Q: What does r2SCAN give for Mg$_8$Pd$_2$Ag [Cm]?
A: The electronic density of states at the Fermi level N(E$_F$) is 0.33 per eV per atom.

Task: estimate the r2SCAN result for Zr$_2$TiNi$_3$PdAs$_4$ [Pm].
Answer: shortest Ni–As distance 2.30 Å, shortest Pd–As distance 2.54 Å, shortest Zr–As distance 2.66 Å and shortest Ti–As distance 2.67 Å

Q: What does r2SCAN give for the 193Ir Mössbauer spectrum of Ca2CoIrO6 [P21/c]?
A: The isomer shift (IS) at the Ir site relative to Ir metal is 0.57 mm/s.

Q: What does r²SCAN+rVV10 give for Rb$_3$Mg$_2$Cl$_7$ [I4/mmm]?
A: The C11 is 57.6 GPa, the C12 is 15.7 GPa, the C13 is 17.0 GPa, the C33 is 55.4 GPa, the C44 is 8.1 GPa and the C66 is 19.1 GPa.

Task: estimate the r2SCAN result for Sc6IrAu5 [Cmmm].
Answer: hyperbolic bandwidth 0.00 eV and ⟨ε$_2$^inter⟩ (800–2500 nm) 18

Task: estimate the r²SCAN shifted to the HSE06 gap result for alpha-BaCaAlF$_7$.
Answer: static index of refraction (electronic only) 1.47, high-frequency relative permittivity 2.16, RI at 589 nm 1.48, double refraction at long wavelengths 0.010, birefringence Δn at 589 nm 0.011 and constringence 110

Q: What does r²SCAN+U give for Na2Fe(SO4)2·4H2O [P21/c]?
A: The T$_{CW}$ is -0.26 K.

Task: estimate the r2SCAN result for RhCu$_2$Zn$_5$ [I4/mmm].
Answer: CIE 1976 lightness 80, redness (a*) 13, CIELAB b* 10 and C*$_{ab}$ 16

Task: estimate the r²SCAN+U result for RbCaPuCl$_6$ [P$\bar{3}$1c].
Answer: shortest Ca–Cl distance 2.74 Å, shortest Pu–Cl distance 2.74 Å and shortest Rb–Cl distance 3.32 Å

Task: estimate the r2SCAN result for Tl$_2$AgBiF$_6$ [C2/m].
Answer: volume per atom 19 Å³/atom

Q: What does r2SCAN give for Na3Eu(CO3)3 [Ama2]?
A: The Pugh's ratio B/G is 2.00, the longitudinal sound velocity is 5.48 km/s, the transverse acoustic velocity is 3.00 km/s, the average acoustic velocity is 3.35 km/s, the Debye temperature θ$_D$ is 433 K and the minimum lattice thermal conductivity is 1.2 W m⁻¹ K⁻¹.

Q: What does r²SCAN shifted to the HSE06 gap give for CsLu(BH$_4$)$_4$ [I4$_1$/a]?
A: The index of refraction at 589 nm for light polarized perpendicular to the c-axis is 1.59 and the real part of the refractive index for E ∥ c at 589 nm is 1.58.

Q: What does r2SCAN give for Ta11W [Cmmm]?
A: The tantalum 5d density of states at the Fermi energy per eV per tantalum atom is 1.01 and the tungsten 5d density of states at the Fermi energy per eV per tungsten atom is 0.62.

Task: estimate the r2SCAN result for HfTi3Zn2 [P4/mmm].
Answer: formation enthalpy -0.1 eV atom⁻¹

Q: What does r2SCAN give for Mg$_3$ZnO$_4$ [P$\bar{4}$3m]?
A: The energy offset between the first and second valence bands is 0.00 eV.

Q: What does r²SCAN+U give for ZnNiMnO(PO$_4$)$_2$ [Pnma]?
A: The hole effective density of states (Nv) at 300 K is 3.7e+20 cm^-3, the separation of the two highest valence bands in the VBM spin channel is 0.00 eV and the energy separation between the spin-up and spin-down valence-band maxima is 0.32 eV.

Task: estimate the r2SCAN result for Sc$_2$Sb [P4/nmm].
Answer: C11 123 GPa, C12 55.4 GPa, C13 41.2 GPa, C33 174 GPa, C44 42.2 GPa and C66 63.3 GPa

Task: estimate the r2SCAN result for YIrZn [Pnma].
Answer: absorption cross section per particle volume (C$_{abs}$/V) for a small sphere immersed in water, 400 to 700 nm 12 μm²/μm³ and absorption cross section per particle volume (C$_{abs}$/V) for a small sphere immersed in water, 700 to 1350 nm 4.5 μm²/μm³

Task: estimate the r2SCAN result for Ta3Nb4Au [Pmmm].
Answer: ⟨V$_{Bader}$⟩(Ta) 18.4 Å^3, ⟨V$_{Bader}$⟩(Nb) 16.5 Å^3 and ⟨V$_{Bader}$⟩(Au) 22.1 Å^3

Q: What does r2SCAN give for Cs$_2$K$_2$IrO$_4$ [C2/m]?
A: The m$_h$* at 13° from [101] is 32 mₑ.

Task: estimate the r2SCAN result for Ti$_2$Pt$_2$Cu [P4/mbm].
Answer: number of electrons in occupied 3d states per Ti atom 2.9, Ti 3d-band center vs. E$_F$ (occupied states) -2.51 eV, number of electrons in occupied 5d states per Pt atom 8.9, Pt 5d-band center vs. E$_F$ (occupied states) -4.40 eV, number of electrons in occupied 3d states per Cu atom 9.8 and Cu 3d-band center vs. E$_F$ (occupied states) -2.49 eV

Task: estimate the r2SCAN result for Y2Ru3Ir [P63/mmc].
Answer: hyperbolic bandwidth 0.00 eV and ⟨ε$_2$^inter⟩ (800–2500 nm) 45

Task: estimate the r2SCAN result for V4ZnC2Sb [P-6m2].
Answer: incompressibility 154 GPa

Q: What does r2SCAN give for Sr$_3$In$_2$Sn [Cmmm]?
A: The number of electrons in occupied 5s states per In atom is 1.6, the In 5s-band center vs. E$_F$ (occupied states) is -5.20 eV, the number of electrons in occupied 5p states per In atom is 2.6, the In 5p-band center vs. E$_F$ (occupied states) is -1.33 eV, the number of electrons in occupied 5s states per Sn atom is 1.7 and the Sn 5s-band center vs. E$_F$ (occupied states) is -6.90 eV.

Task: estimate the r2SCAN result for Ge7Si25 [P1].
Answer: electron density-of-states effective mass 1.4 mₑ, effective density of states in the conduction band at 300 K 4.2e+19 cm^-3, spacing of the two lowest CBs 0.00 eV, hole effective mass 0.31 mₑ, density-of-states mass m$_d$* for holes 0.68 mₑ and hole effective density of states (Nv) at 300 K 1.4e+19 cm^-3

Task: estimate the r²SCAN+U+rVV10 result for Rb$_3$AgCu$_2$Cl$_8$ [C2/m].
Answer: number of electrons in occupied 3p states per Cl atom 5.6 and occupied Cl 3p band center relative to the valence band maximum -2.45 eV

Q: What does r2SCAN give for IrPtZn$_5$ [P4/mmm]?
A: The formation enthalpy is -0.3 eV atom⁻¹.

Q: What does r2SCAN give for TbGa$_6$ [P4/nbm]?
A: The number of electrons in occupied 5d states per Tb atom is 2.2, the Tb 5d-band center vs. E$_F$ (occupied states) is -2.62 eV, the number of electrons in occupied 4s states per Ga atom is 1.0, the Ga 4s-band center vs. E$_F$ (occupied states) is -6.61 eV, the number of electrons in occupied 4p states per Ga atom is 2.0 and the Ga 4p-band center vs. E$_F$ (occupied states) is -3.92 eV.

Q: What does r²SCAN+rVV10 give for La$_6$Bi$_2$As$_3$Te [C2/m]?
A: The shear modulus is 37.3 GPa, the E is 93.6 GPa, the Poisson's coefficient ν is 0.26, the density is 6.88 g/cm3, the bulk modulus of elasticity is 63.8 GPa and the universal anisotropy is 1.3.

Task: estimate the r2SCAN result for TiRhPt$_3$ [C2/m].
Answer: real dielectric function ε$_1$(633 nm) 2.0 and imaginary part of the dielectric constant at a wavelength of 633 nm 37

Task: estimate the r2SCAN result for SrMg$_2$Zn$_9$ [R$\bar{3}$m].
Answer: average Bader charge of Sr 1.28 e, average Bader charge of Mg 1.54 e and average Bader charge of Zn -0.48 e

Task: estimate the r²SCAN+rVV10 result for C$_5$H$_{12}$CuIN$_2$S [P$\bar{1}$].
Answer: C45 0.7 GPa, C46 0.6 GPa and C56 -1.3 GPa